{"compound": "amorphous TiO2 with 4.1 OH/nm²", "system": "reaction O-H* + HfCp2Cl2 → O-Hf(C5H5)Cl2* + CpH (with further changes of bonds; HfCp2Cl2 = dichlorobis(cyclopentadienyl)hafnium), cell footprint 1.46 nm²", "method": "HSE06-D3(BJ)//r2SCAN+rVV10", "remark": "r2SCAN+rVV10 missed its lab check on barriers; one patch of a glass that a learned potential made", "ΔE‡ (from the adsorbed state) [eV]": 0.82, "ETS relative to the separated reactants [eV]": -0.84}
{"compound": "W(110) with its terrace covered by 5.3 Cl per nm²", "system": "etch step *WO2 + *Cl → WO2Cl(g) (the W is an adatom, and takes Cl from the terrace), simulation cell with a 1.13 nm² cross-section parallel to the surface", "method": "rev-vdW-DF2//r2SCAN+rVV10", "remark": "not checked against measurements", "ΔE‡ [eV]": 0.80, "reverse barrier height referenced to the adsorbed products [eV]": 0.55}
{"compound": "NH2/NH-terminated β-Si3N4(0001) (6.0 and 6.0 nm⁻², respectively)", "system": "reaction N-H* + SiH2I2 → N-SiHI2* + H2 (first ligand exchange), calculated in a cell of 1.50 square nanometers", "method": "HSE06-D3(BJ)//r2SCAN+rVV10", "remark": "r2SCAN+rVV10 missed its lab check on barriers", "transition-state energy above the adsorbed reactants [eV]": 1.50, "TS energy relative to isolated reactants [eV]": 0.62, "reverse activation barrier Ea,r with respect to the adsorbed products [eV]": 1.89, "overall energy barrier including desorption (largest rise from any state to a subsequent one) [eV]": 1.50}
{"compound": "otherwise adsorbate-free Si(001)-(2×1)", "system": "reaction SnH2* → SnH* + H* (decomposition of an adsorbed fragment; the group's H moves to a surface Si atom that is bonded to its site) bridging neighbouring atoms of two dimers in one row (Si and Si), cell cross-section 2.36 nm² parallel to the surface", "method": "r2SCAN+rVV10", "remark": "this method missed its lab check on barriers; a state with two lone dangling bonds may have a lower, spin-polarized form", "forward reaction barrier, Ea,fwd [eV]": 0.58, "reverse activation barrier Ea(rev) [eV]": 1.10}
{"compound": "amorphous Al2O3 with 7.2 OH per nm², carrying the product of MoF6 → MoF5* + F* (with one of the surface's O pulled off it and onto the Mo in the product's settled form, so that the unit has no bond to the surface)", "system": "reaction MoOF5* + H2 → MoHOF4* + HF, cell footprint 1.11 nm²", "method": "ωB97M-V//r2SCAN+rVV10", "remark": "not checked against measurements; one patch of a glass that a learned potential made; the precursor's own reaction is doubtful; the slab has a lower form", "ΔE‡ (from the adsorbed state) [eV]": 1.75, "ETS relative to the separated reactants [eV]": 1.63, "reaction energy with the products still adsorbed, referenced to the separated reactants [eV]": 0.39, "reaction energy from the separated reactants to the separated products [eV]": 0.78, "energy of desorption of the volatile product [eV]": 0.38}
{"compound": "Ru(0001) + (2×2)-O_hcp at θ = 1/4", "system": "reaction aniline → C6H6N* + H* (by C-H scission, on the surface's metal atoms), cell footprint 1.01 nm²", "method": "RPBE//r2SCAN+rVV10", "remark": "r2SCAN+rVV10 missed its lab check on barriers", "ΔE‡ (from the adsorbed state) [eV]": 1.37, "ETS relative to the separated reactants [eV]": 1.07}
{"compound": "hydroxylated rutile SnO2(110) with 4.7 terminal and 4.7 bridging OH groups per nm²", "system": "reaction O-Sn(NMe2)3* → O-SnH(NMe2)2* + MeN=CH2 (β-hydride elimination; following O-H* + Sn(NMe2)4 → O-Sn(NMe2)3* + HNMe2; the grafted Sn is bonded to one O and one OH of the surface), cell cross-section 1.29 nm² parallel to the surface", "method": "rev-vdW-DF2//r2SCAN+rVV10", "remark": "not checked against measurements; a lower path may exist; other bonds change too; sensitive to the slab's thickness", "Ea (relative to the path's starting point) [eV]": 1.77, "Eb,rev referenced to the adsorbed products [eV]": 1.00}
{"compound": "amorphous SiO2 with 1.4 free OH per nm²", "system": "etch step (*O)3SiF + HF(g) + H2O(g) → (*O)2SiF2 + *OH + H2O(g) (HF breaking the Si-O back bond, with H2O as the proton's relay), at the Si that starts bonded to F at 1.58, O at 1.62, O at 1.64 and O at 1.66 Å, whose 1.66 Å bond breaks, 1.45 nm² cell", "method": "rev-vdW-DF2//r2SCAN+rVV10", "remark": "r2SCAN+rVV10 missed its lab check on barriers; a lower adsorbed state, with the proton already passed, may exist; one patch of a glass that a learned potential made; one site of one small amorphous model; the surface is metastable, as it has a lower form", "intrinsic activation barrier (referenced to the adsorbed reactants) [eV]": 0.39}
{"compound": "bare TiN(100)", "system": "reaction Ru(tmm)(CO)3 → Ru(tmm)(CO)2* + CO* (Ru(tmm)(CO)3 = tricarbonyl(trimethylenemethane)ruthenium) at a full inhibitor layer of CF3COOH (bound by CF3COOH → C2O2F3* + ½ H2; 5.6 per nm²), 1.78 nm² cell", "method": "optB88-vdW//r2SCAN+rVV10", "remark": "not checked against measurements; from a constrained structure, not a true saddle; its electronic state is in doubt", "ΔE‡ (from the adsorbed state) [eV]": 5.74}
{"compound": "amorphous HfO2 with 6.7 OH/nm²", "system": "reaction OH* + EtOH → OEt* + H2O (EtOH = ethanol), cell footprint 1.19 nm²", "method": "ωB97M-V//r2SCAN+rVV10", "remark": "r2SCAN+rVV10 missed its lab check on barriers; one patch of a glass that a learned potential made", "ΔE‡ (from the adsorbed state) [eV]": 0.67, "ETS relative to the separated reactants [eV]": -0.53}
{"compound": "Mo(110), with half a layer of O in threefold hollows (2×1)", "system": "reaction aniline → NHPh* + H* (by N-H scission, with the H going to the surface's O), 1.12 nm² cell", "method": "optB88-vdW//r2SCAN+rVV10", "remark": "r2SCAN+rVV10 missed its lab check on barriers", "ΔE‡ (from the adsorbed state) [eV]": 0.87, "ETS relative to the separated reactants [eV]": -0.48}
{"compound": "otherwise H-terminated Si(001)-(2×1)", "system": "reaction Ge2H6(g) → Ge2H5* + H* (dissociative adsorption; Ge2H5 goes to the Ge atom and H to the Si atom) at the two atoms of one dimer (bare Si and bare Ge), cell cross-section 2.36 nm² parallel to the surface", "method": "r2SCAN+rVV10", "remark": "this method missed its lab check on barriers", "transition-state energy relative to the adsorbed state [eV]": 0.29, "ETS relative to separated reactants [eV]": -0.26, "reverse activation barrier Ea(rev) [eV]": 2.17, "overall kinetic barrier (largest cumulative energy climb between any state and a later one) [eV]": 0.29}